Calculated properties

DFT (PBEsol) run on (110)-oriented silicon with hydrogen surface termination outside the reaction site, band of the twist of SiH2 bonded to two Si (mixed with the rock of SiH3 bonded to Si; one mode per cell) at the reacting site after the step Si2H6(g) → Si2H5* + H* (at two bonded surface atoms (bare Si and bare Si)), simulation cell of 1.3 nm² (remark: not checked against measurements; the product may have lower forms) finished: IR intensity per cell from the dynamic dipole normal to the surface = 5.2 km/mol
r²SCAN+rVV10 run on the 180° domain wall on (11-20) in wurtzite CuBr, the armchair inversion boundary, at -3% biaxial strain across the polar axis (remark: this method missed its lab check) finished: expansion across the domain wall = -8 pm
RPBE//rev-vdW-DF2 run on RuO2* → RuO* + O* on Ru(0001) already carrying 5.9 × 10¹⁴ I adatoms/cm², A = 1.02 nm² (remark: the barrier may be too high, as the path starts above the reactants' lowest state) finished: activation energy from the adsorbed reactant = 0.46 eV, reverse barrier height, Eb,rev, from products at infinite separation on the surface = 1.00 eV, ETS(covered) − ETS(clean), both relative to the gas phase = 1.40 eV
harmonic transition-state theory on optB88-vdW//rev-vdW-DF2 run on HfCl4(ads) → HfCl3(ads) + Cl(ads) on HfN(100) with mixed Hf/N termination (remark: the same calculation in rev-vdW-DF2 missed its lab check on barriers; the program warned about an electronic state) finished: log10 kf(200 °C) in s⁻¹ = 0.6, log10 kf(300 °C) in s⁻¹ = 2.8, log10 kf(400 °C) in s⁻¹ = 4.4, log10 of the backward rate constant in site⁻¹ s⁻¹ at 300 °C and unit coverages = 8.5, reactive sticking coefficient at 300 °C (log10) = 0.0
LAK on r²SCAN geometries run on In-Zn-O in the amorphous phase (In:Zn at. ratio 1:2), Zn atom (neighbours O at 1.91, 1.91 and 1.95 Å; H at 1.83 Å; nearest metal In at 3.00 Å; 1.83 Å from the defect) at an O vacancy holding one H (charge +1; as H on metal; the missing O was bonded to 2 In and 2 Zn; nearest metals Zn at 1.9 Å, In at 2.1 Å, In at 2.3 Å, Zn at 2.9 Å and Zn at 3.5 Å) (remark: such values missed their lab check; a learned potential made the glass) finished: C_Q(⁶⁷Zn) = 27.8 MHz, quadrupolar asymmetry = 0.53
DFT (r2SCAN) run on amorphous In-Ga-Zn oxide (In:Ga:Zn = 3:1:1), In atom (with a share of the trapped electrons; neighbours O at 2.01, 2.15, 2.17 and 2.36 Å; nearest metal Ga at 2.63 Å; 1.63 Å from the defect) at an O vacancy holding one H (charge -1; as H on metal; the missing O was bonded to 2 In and 2 Zn; nearest metals Ga at 1.6 Å, In at 1.6 Å, Zn at 2.1 Å, Ga at 3.2 Å and Zn at 3.4 Å) (remark: a learned potential made the glass; it may ionize in a larger cell; metals trap two of the electrons, and in HSE06 such forms are almost never as stable as charge +1) finished: change in s-orbital occupation in the atomic sphere relative to the same atom in the defect-free structure = 0.09
r²SCAN-D4//ωB97X-D3(BJ) run on gaseous Ta(NH2)2, name: diamidotantalum (remark: not checked against measurements) finished: vertical IE = 6.39 eV, vertical electron affinity = 0.10 eV, EA (adiabatic) = 0.16 eV, vertical electron detachment energy of the anion = 0.25 eV
hybrid DFT (HSE06) run on an O vacancy near the interface of amorphous ZrO2 on amorphous Al2O3, 0.1 Å into the amorphous Al2O3 from interface 1, at a site bonded to 1 Al + 2 Zr (remark: one site in one model; a nearby site is lower; a lower state of another sort isn't counted; this method missed its lab check) finished: U_eff = E(q+1) + E(q−1) − 2E(q) at q = -1 = 0.70 eV
ωB97M-V//ωB97X-D3(BJ) run on gaseous PtI, name: platinum monoiodide finished: Pt 5d character of the excess-electron orbital in the relaxed anion = 60 %, Pt 6s character of the excess-electron orbital in the relaxed anion = 34 %, I 5p character of the excess-electron orbital in the relaxed anion = 6 %, RMS radius of the excess-electron orbital in the relaxed anion = 1.5 angstrom
ωB97M-V//ωB97X-D3(BJ) run on gas-phase dissociative electron attachment e⁻ + Ta(NtBu)H3 → Ta(NtBu)H2 + H⁻ (remark: not checked against measurements) finished: 0 K thermochemical threshold energy = 2.65 eV
DFT (r2SCAN) run on polar orthorhombic (space group No. 29) Hf0.5Zr0.5O2 with Si on 3.12% of cation sites and uncompensated V_O on 1.56% of the O sublattice, cell relaxed to zero stress, single Zr16Hf15SiO63 SQS, all units switched together via the tetragonal structure (remark: the same calculation in r2SCAN+rVV10 missed its lab check; real films switch at far lower fields) finished: intrinsic coercive field for forward switching, from the steepest slope of the energy path = 9.4 MV/cm, theoretical intrinsic coercivity from the steepest slope of the polarization-reversal path, backward = 7.6 MV/cm
r²SCAN+rVV10//rev-vdW-DF2 run on the reaction MoF5* + Si* → MoF4* + SiF* on Mo(110) (remark: the same calculation in rev-vdW-DF2 missed its lab check) finished: activation energy relative to the separately adsorbed reactants = 0.83 eV
DD-PBE0 on HSE06 geometries run on carbon (C) in #227, substitutional Cl atom, charge -1, spin 1, about C2v symmetry finished: N↑ − N↓ summed over all C atoms = 1.63 electrons, N↑ − N↓ summed over all Cl atoms = 0.37 electrons
DFT (r2SCAN) run on low quartz (silica), substitutional Ag on the Si site, in the q = -1 charge state (remark: such values missed their lab check) finished: initial-state EB(defective) − EB(pristine) for O 1s, averaged over 4 atoms 2.0 Å from the defect center = -1.61 eV, initial-state EB(defective) − EB(pristine) for O 1s, averaged over 2 atoms 3.5 Å from the defect center = -0.88 eV, initial-state EB(defective) − EB(pristine) for O 1s, averaged over 2 atoms 3.6 Å from the defect center = -0.84 eV, initial-state EB(defective) − EB(pristine) for O 1s, averaged over 2 atoms 3.9 Å from the defect center = -0.78 eV, O 1s EB(defective) − EB(pristine) in the initial-state picture for an atom 4.0 Å from the defect centre = -0.88 eV
r²SCAN-D4//ωB97X-D3(BJ) run on gas-phase dissociative ionization e⁻ + SiMe2(vinyl) → SiMe2⁺ + C2H3 + 2 e⁻ (remark: not checked against measurements) finished: 0 K thermochemical threshold energy = 10.73 eV
B2GP-PLYP-D3(BJ)//ωB97X-D3(BJ) run on gaseous MnBr(CO)3⁻, doublet, anion of: bromotricarbonylmanganese (remark: spin-contaminated) finished: electronic energy of the S = 3/2 state relative to the S = 1/2 state = 1.08 eV
DFT (r2SCAN) run on interstitial N in a stack of amorphous HfO2 between TaN(001) electrodes, 2.1 Å from the electrode's outer plane at interface 1, 8.0×10¹³ per cm² (remark: one site in one model; not checked against measurements) finished: E_f(EF,electrode) relative to molecular N2 = -2.98 eV
PBE0-D3(BJ)//ωB97X-D3(BJ) run on gaseous NiO(OH), name: hydroxooxonickel (remark: not checked against measurements) finished: vertical IE = 10.64 eV, vertical electron affinity = 2.61 eV, EA (adiabatic) = 2.66 eV, vertical electron detachment energy of the anion = 2.75 eV
r²SCAN-D4/SMD//B3LYP-D4 run on the aqueous reaction H2O2 + Hf(OH)3(OHfF(OH)2) → HfF(OH)2(OOH) + Hf(OH)4, undissociated molecules at 1 mol/L in pure water, no explicit solvent (remark: checked against only a few measurements) finished: Gibbs free energy change for the reaction at 25 °C = 0.0 kJ/mol
PBEsol on r²SCAN geometries run on an extra Si atom in amorphous Ru37Ta37N26, relaxed from the largest voids, mean over sites (remark: not checked against measurements; a learned potential made the glass) finished: E_sol vs. bulk Si = 0.30 eV
r²SCAN + Boltzmann transport with a constant mean free path run on ReCoB in Pnma, r2SCAN structure, axes b < a < c (remark: this method missed its lab check; so anisotropic that a polycrystal's value can lie far from the mean) finished: nH(295 K) from the magnitude of the mean Hall coefficient = 3.16 ×10²² cm⁻³, μH(295 K) per nm of mean free path = 1.46 cm²/(V s)
RPBE//rev-vdW-DF2 run on CHCHCCHCHO + O → CHCHCCHCO + OH reaction with all species adsorbed on Cu(111) (remark: not checked against measurements) finished: ΔE of reaction with adsorbates at infinite separation = -0.06 eV
ωB97M-V//ωB97X-D3(BJ) run on gas-phase fragmentation [Ni(OAc)]⁺ → Ni⁺ + OAc (remark: not checked against measurements) finished: dissociation energy (T = 0 K) = 3.69 eV
DD-PBE0 on HSE06 geometries run on zinc-blende SiGe in #216, Ge-site vacancy, an ordered alloy, charge -1, spin 1/2, about Cs symmetry, nucleus: Si with 3 Ge at 2.42 to 2.46 Å, with the most spin (remark: a lower, rearranged state exists; the state is in doubt; the ground state is unsure; the isotropic part lacks core polarization) finished: isotropic HFCC of ²⁹Si = -340 MHz, anisotropic ²⁹Si hyperfine constant b (A∥ = a + 2b) = -22.5 MHz
ωB97M-V/SMD//B3LYP-D4 run on solution-phase oxidation by HO2⁻ of the Si–Ge linkage in SiH(GeH3)2–GeH3 (a cluster mimicking SiGe, with water as solvent), multistep oxidation in 1 M etchant with 3 extra explicit solvent waters (remark: this method missed its lab check; ωB97M-V's barriers for Ge and SiGe are far above those from measured etch rates) finished: gas-phase electronic component of the free-energy barrier at 25 °C = -71.4 kJ/mol, continuum solvation term of the activation Gibbs energy ΔG‡ at 25 °C = 83.4 kJ/mol, ZPE correction to the activation free energy at 25 °C = 1.1 kJ/mol, thermal enthalpy part of the Gibbs energy barrier at 25 °C = 2.9 kJ/mol, entropic contribution (−TΔS‡) to the Gibbs free energy of activation at 25 °C = 47.2 kJ/mol
r²SCAN-D4/SMD//B3LYP-D4 with no outer waters and a literature proton hydration energy run on the aqueous equilibrium [Al(C2H5O7P2)(H2O)4] ⇌ [Al(C2H5O7P2)(OH)(H2O)3]⁻ + H⁺, ligand, in any protonation state: 1-hydroxyethane-1,1-diphosphonate (remark: the same calculation in ωB97M-V/SMD missed its lab check; the method's mean absolute error on like measurements is 4.0 log units) finished: pKa value at 25 °C = 4.4
ωB97X-D3(BJ) run on vapor-phase abstraction reaction of Al(CH3)2Cl with hydrogen atoms producing Al(CH2)(CH3)Cl and H2 finished: molar activation entropy from infinitely separated reactants along the doublet reaction path at 1 bar and 298 K = -90.4 J/(mol K), ZPE contribution to ΔH‡ relative to the separated reactants on the doublet surface = -5.2 kJ/mol
RPBE run on Σ5 (210)[001] symmetric tilt grain boundary of Cu3Au-type Al3Sc with substitutional Ta on Sc sites, solute concentration per unit boundary area: 0.89 nm⁻² (remark: not checked against measurements) finished: energy of segregation from the same kind of site in bulk Al3Sc to the most stable site (negative if bound) = -0.14 eV
LC-ωPBE-D3(BJ)/SMD//B3LYP-D4 run on the aqueous cleavage of the Si-H bond of Si(OSiH3)3-H (a cluster model of silicon's native oxide) by HF with acetic acid, 3 further explicit waters, etchant at 1 mol/L, its parts already together, associative path (remark: this method missed its lab check) finished: activation free energy at 25 °C (largest rise from the reactants or any earlier minimum) = 82.7 kJ/mol, log10 of the pseudo-first-order Eyring rate constant per bond in s⁻¹ at 25 °C and 1 mol/L preassociated etchant = -1.7
r²SCAN+rVV10//rev-vdW-DF2 run on cyclo[CH2CH2CH2CH2CH2] adsorbed on Al/Ni-terminated NiAl(110) (remark: the same calculation in rev-vdW-DF2 missed its lab check) finished: adsorption energy, with more negative values meaning stronger binding = -0.41 eV, E_f (vs. CH4(g), H2(g)) = 3.51 eV
r²SCAN+rVV10 run on freestanding (-111)-oriented monoclinic ZrO2 (P21/c) thin film with a thickness of 5 cation layers, each surface carrying 3 added H2O per 44 Å² (remark: not checked against measurements) finished: mean nearest-neighbor cation–anion distance in cation layer 1 from the surface (two-face average) = 2.152 angstrom, mean nearest-neighbor cation–anion distance in cation layer 2 from the surface (two-face average) = 2.142 angstrom, mean nearest-neighbor cation–anion distance in cation layer 3 from the surface (two-face average) = 2.142 angstrom
RPA+rSE@PBEsol//r²SCAN+rVV10 run on CH4 adsorbed on β-Si3N4(0001) with 6.0 NH2 and 6.0 NH per nm², coverage 0.67 per nm², intact (remark: not checked against measurements) finished: Ead (negative values indicate attraction to the surface) = -0.12 eV